{"formula": "Li2FeP2O7", "sg": "C2/c", "xc": "HSE", "calculated direct gap Eg^dir [eV]": 4.31}
{"formula": "C7H8Cl3N4ORe", "sg": "P-1", "xc": "HSE", "calculated direct gap Eg^dir [eV]": 2.59, "calculated band gap including spin-orbit coupling [eV]": 2.52, "calculated smallest direct gap including spin–orbit coupling (SOC) [eV]": 2.57}
{"formula": "K2GeTeO6", "sg": "R3", "xc": "r²SCAN", "calculated direct gap Eg^dir [eV]": 3.86, "calculated band gap including spin-orbit coupling [eV]": 3.69}
{"formula": "NaBa2PuO6", "sg": "Fm-3m", "xc": "HSE", "calculated direct gap Eg^dir [eV]": 3.50}
{"formula": "Li3ScIn2O6", "sg": "C2/m", "xc": "HSE", "calculated direct gap Eg^dir [eV]": 4.90, "calculated band gap including spin-orbit coupling [eV]": 4.63}
{"formula": "BaTiF6", "sg": "Fm-3m", "xc": "HSE", "calculated direct gap Eg^dir [eV]": 7.20, "calculated band gap including spin-orbit coupling [eV]": 7.18}
{"formula": "KLuBeS3", "sg": "Cmcm", "xc": "HSE", "calculated direct gap Eg^dir [eV]": 3.68, "calculated band gap including spin-orbit coupling [eV]": 3.57}
{"formula": "Nd2Pd2O7", "sg": "Fd-3m", "xc": "HSE", "remark": "4f levels left out", "calculated direct gap Eg^dir [eV]": 2.68}